Computed values

Calculations on the reaction 1/2 I2(g) → I(surface) on initially bare ZrN(100), after adsorbing 9.5 I per nm² (0.84 nm² cell) with rev-vdW-DF2//r²SCAN+rVV10 (remark: not checked against measurements) yield a mean reaction energy (from zero up to this coverage) of -1.33 eV and a mean reaction energy (from 7.2 per nm² up to this coverage) of 0.11 eV.

With RPBE//r²SCAN+rVV10, we obtain for the reaction H(g) → H(surface) on initially bare Au(100), after adsorbing 8.9 H per nm² (1.34 nm² cell) (remark: r2SCAN+rVV10 missed its lab check) a mean reaction energy (from zero up to this coverage) of -2.02 eV.

Calculations on the reaction Br(g) → Br(surface) on initially bare Si(111), with adatoms and rest atoms (2×2), after adsorbing 7.8 Br per nm² (1.53 nm² cell) with r²SCAN+rVV10 (remark: this method missed its lab check on metals; a rebuilt layer, which a real surface needn't reach) yield a mean reaction energy (from zero up to this coverage) of -3.51 eV.

With HSE06//r²SCAN+rVV10, we obtain for the reaction 2 N(surface) + 3/2 O2(g) → 3 O(surface) + N2(g) on initially bare GaN(10-10), after replacing 2 N by 3 O at 1.0 places per nm² (0.99 nm² surface cell) (remark: not checked against measurements) a mean reaction energy (from zero up to this coverage) of -8.43 eV.

With rev-vdW-DF2//r²SCAN+rVV10, we obtain for the reaction F(g) → F(surface) on TiSi₂(C54)(001), rearranged from the bare surface, at 23.0 adsorbed F per nm² (1.57 nm² surface cell) (remark: not checked against measurements; a rebuilt layer, which a real surface needn't reach; r2SCAN+rVV10's magnetism here may be an artefact) a mean reaction energy (from zero up to this coverage) of -5.22 eV.

Calculations on the reaction 1/2 I2(g) → I(surface) on I/Rh(111) with 1.3 I atoms nm⁻² adsorbed on the originally clean surface (0.75 nm² surface cell) with r²SCAN+rVV10 (remark: this method missed its lab check; its electronic state is in doubt; r2SCAN+rVV10's magnetism here may be an artefact) yield a mean reaction energy (from zero up to this coverage) of -2.52 eV.

Calculations on the reaction S(g) → S(surface) on S/Ru(101̄0) with 1.1 S atoms nm⁻² adsorbed on the originally clean surface (0.92 nm² surface cell) with rev-vdW-DF2//r²SCAN+rVV10 (remark: r2SCAN+rVV10 missed its lab check; r2SCAN+rVV10's magnetism here may be an artefact) yield a mean reaction energy (from zero up to this coverage) of -6.06 eV.

With rev-vdW-DF2//r²SCAN+rVV10, we obtain for the reaction Cl(surface) + HF(g) → F(surface) + HCl(g) on Ge(100)-(2×1):Cl (one Cl on each dimer atom) with 0.8 Cl per nm² replaced by F (1.28 nm² surface cell) (remark: r2SCAN+rVV10 missed its lab check on metals) a mean reaction energy (from zero up to this coverage) of 0.39 eV.

Calculations on the reaction HCl(g) → Cl(surface) + 1/2 H2(g) on Si₀.₅Ge₀.₅(100) p(2×2) buckled-dimer surface with 1.6 Cl atoms nm⁻² adsorbed on the initially clean surface (1.23 nm² surface cell) with RPBE//r²SCAN+rVV10 (remark: r2SCAN+rVV10 missed its lab check on metals; one random arrangement of the alloy) yield a mean reaction energy (from zero up to this coverage) of -1.20 eV.

Calculations on the reaction 1/2 I2(g) → I(surface) on initially bare Nb(110), after adsorbing 4.3 I per nm² (0.92 nm² cell) with rev-vdW-DF2//r²SCAN+rVV10 (remark: r2SCAN+rVV10 missed its lab check) yield a mean reaction energy (from zero up to this coverage) of -2.87 eV and a mean reaction energy (from 3.3 per nm² up to this coverage) of -2.73 eV.

Calculations on the reaction 1/2 S2(g) → S(surface) on S/Al(100) with 18.9 S atoms nm⁻² adsorbed on the originally clean surface (1.27 nm² surface cell) with rev-vdW-DF2//r²SCAN+rVV10 (remark: r2SCAN+rVV10 missed its lab check; a rebuilt layer, which a real surface needn't reach) yield a mean reaction energy (from zero up to this coverage) of -2.60 eV and a mean reaction energy (from 12.6 per nm² up to this coverage) of -2.65 eV.

Calculations on the reaction HCl(g) → Cl(surface) + 1/2 H2(g) on Cl/β-Si₃N₄(0001) (reconstructed, no other adsorbates, Cl coverage 9.3 nm⁻²) (1.50 nm² surface cell) with rev-vdW-DF2//r²SCAN+rVV10 (remark: not checked against measurements; a rebuilt layer, which a real surface needn't reach; its edge-sharing tetrahedra may be unusually reactive) yield a mean reaction energy (from zero up to this coverage) of -0.73 eV.

Calculations on the reaction HBr(g) → Br(surface) + 1/2 H2(g) on Br/Pd(111) with 7.6 Br atoms nm⁻² adsorbed on the originally clean surface (0.79 nm² surface cell) with rev-vdW-DF2//r²SCAN+rVV10 (remark: r2SCAN+rVV10 missed its lab check; a rebuilt layer, which a real surface needn't reach; its electronic state is in doubt; r2SCAN+rVV10's magnetism here may be an artefact) yield a mean reaction energy (from zero up to this coverage) of -0.91 eV.

With rev-vdW-DF2//r²SCAN+rVV10, we obtain for the reaction H(surface) + 1/2 Br2(g) → Br(surface) + 1/2 H2(g) on 4H-SiC(0001):H (1 ML H on the top Si layer) after substitution of 6.1 H nm⁻² by Br (0.98 nm² surface cell) (remark: r2SCAN+rVV10 missed its lab check on metals; on the hexagonally stacked one of this polytype's two terraces) a mean reaction energy (from zero up to this coverage) of -1.15 eV.

Calculations on the reaction F(g) → F(surface) on F/Ag(100) with 18.1 F atoms nm⁻² adsorbed on the originally clean surface (1.33 nm² surface cell) with RPBE//r²SCAN+rVV10 (remark: r2SCAN+rVV10 missed its lab check; a rebuilt layer, which a real surface needn't reach) yield a mean reaction energy (from zero up to this coverage) of -3.01 eV.

With HSE06//r²SCAN+rVV10, we obtain for the reaction O(surface) + 2 HF(g) → 2 F(surface) + H2O(g) on rearranged fluorinated (0001) surface of hexagonal La₂O₃, with F, after O → 2 F exchange at 1.7 O per nm² (1.20 nm² surface cell) (remark: not checked against measurements) a mean reaction energy (from zero up to this coverage) of -1.87 eV and a mean reaction energy (from 0.8 per nm² up to this coverage) of -2.20 eV.